Simulation summary

CuMgV2O7 (space group P2/c); r2SCAN+U; mass per unit volume 3.69 g/cm^3; energy above the convex hull of competing phases 11 meV per atom
CdGaAsS (space group R3m); HSE06, on the structure from r2SCAN+rVV10; high-frequency dielectric constant (HSE06) 7.77
ZrIr3Si2 (space group C2/m); r2SCAN+rVV10; shear modulus μ 97 GPa; tensile modulus 258 GPa
Sr5Cr5O14 (space group R-3m); r2SCAN; mass per unit volume 5.09 g/cm^3; energy above the convex hull of competing phases 9 meV per atom; atomization energy per atom 5.46 eV/atom; DOS at the Fermi level 0.41 per eV per atom
SrHfGeO5 (space group C2/c); r2SCAN; net magnetic moment μ 0.00 μB/atom
Y4GeS3 (space group Cmmm); r2SCAN; shear modulus μ 58 GPa; tensile modulus 142 GPa
MgAl2SiN4 (space group I-42m), (102) facet; r2SCAN; ionization potential (IP) 5.17 eV
V4O7F5 (space group P1), gap: G0W0, wavelength: 365, period: 100, width: 30, height: 150; r2SCAN+U with the gap of VASP's G₀W₀@r2SCAN, with independent particles; Re(ñ) of the film at 365 nm 2.43; extinction coefficient k of the film at 365 nm 0.18
Tl2GeS3 (space group P-1), temperature: 600, carriers: holes, doping: 19; strained cells' stresses (r2SCAN+rVV10); longitudinal modulus CL as entered in AMSET 34 GPa
Sn5Se7 (space group C2/m); r2SCAN; shear modulus μ 16 GPa; tensile modulus 40 GPa
MnGa4 (space group Im-3m); r2SCAN; shear modulus μ 67 GPa; tensile modulus 160 GPa
Cu4MnTe4 (space group I-42m); r2SCAN; atomic volume 23.4 Å^3/atom
Ca4OsN4 (space group P-1); r2SCAN; E_f -0.78 eV/atom
SbTeS (space group C2/m); r2SCAN+rVV10; net magnetic moment μ 0.00 μB/atom
Sr8Sc4Ga4O19 (space group Cm); r2SCAN; mass per unit volume 4.81 g/cm^3; atomization energy per atom 5.76 eV/atom
ScAl2CON (space group R-3m); rev-vdW-DF2; mass per unit volume 3.48 g/cm^3; energy above the convex hull of competing phases 19 meV per atom
Zr7N8 (space group P-1); r2SCAN; shear modulus μ 154 GPa; tensile modulus 378 GPa
ZrSe3 (space group P21/m); PBEsol, with HSE06's band energies; acoustic-phonon share of the inverse hole mobility 1/μh (nearest 5%) 5 %; hole transport lifetime τtr 22 fs; hole mobility μh along the most favorable axis, calculated with full matrix elements 150 cm²/(V s); magnitude of the Seebeck coefficient at a hole concentration of 10¹⁸ cm⁻³ in that model 450 μV/K; hole density-of-states effective mass (HSE06 bands) 1.03 mₑ; hole weighted mobility μw (mobility × DOS mass^(3/2)) 68 cm²/(V s)
BeCdSn2P4 (space group I-4); AMSET without the carriers' screening of phonons (r2SCAN's bands fitted to HSE06's, with spin-orbit coupling); AMSET hole drift mobility at T = 600 K 89 cm²/(V s); peak thermoelectric power factor (PF) for holes calculated with AMSET at 600 K 36.6 μW/(cm K²); Seebeck coefficient calculated with AMSET at 600 K and a hole concentration of 10¹⁹ cm⁻³ 382 μV/K; peak p-type ZT at 600 K with an assumed lattice thermal conductivity 0.99; AMSET hole mobility along the second-best axis at 600 K 94 cm²/(V s); Fröhlich scattering rate for holes in the pristine material at 600 K 39.0 per ps
ZnAl2GeN4 (space group I-42m); G₀W₀@r2SCAN; G₀W₀ conduction-band complexity factor 1; smallest principal electron effective mass (G₀W₀) 0.26 mₑ; G0W0 electron effective mass along the heaviest direction 0.35 mₑ; assured Fermi surface complexity factor for electrons from G0W0 1; assured electron density-of-states effective mass (G0W0) 0.28 mₑ
lithium chromium diphosphate (space group C2); r2SCAN+U; E_f -2.53 eV/atom
Sn3Se4 (space group R-3m); Boltzmann equation in r2SCAN+rVV10 (remark: without scattering by electrons; metallic, and in good metals electrons carry most of the heat; the lattice part leaves out scattering by electrons, so may be too high); lattice thermal conductivity anisotropy ratio κ_max/κ_min at 300 K (BTE, r2SCAN) 5.92; lattice thermal conductivity along the least conductive direction at 300 K (dispersion-corrected r2SCAN) 0.408 W/m·K
Mg2HgF6 (space group P-31m), (10-11) surface; r2SCAN; γ_surf 0.55 J m-2
Zr2CdN (space group P63/mmc); phonons alone in r2SCAN, at 300 K; electron mean free path λ at 300 K (r2SCAN, with any SOC correction) 7.5 nm; phonon-limited electrical resistivity at 300 K 24.50 uOhm cm